1. Ru(C2H5)* + O* → Ru(C2H4)* + OH* on Ru(0001): rev-vdW-DF2 (remark: this method missed its lab check) E_a relative to separately adsorbed reactants 1.04 eV
2. cyclo[C(CHCH)CHCHCHCHCH](ads) + O(ads) → cyclo[C(CCH)CHCHCHCHCH](ads) + OH(ads) on Mo(110): rev-vdW-DF2 (remark: this method missed its lab check) E_a relative to separately adsorbed reactants 1.89 eV